Calculated properties

## a-InGaZnO4 (low density, 5.24 g/cc), Ga atom (bonded to 4 O at 1.82 to 1.90 Å), no defects, quench #6
r2SCAN with semicore states results
remark: such values missed their lab check; a learned potential made the glass
C_Q (e²qQ/h) of ⁷¹Ga: -20.4 MHz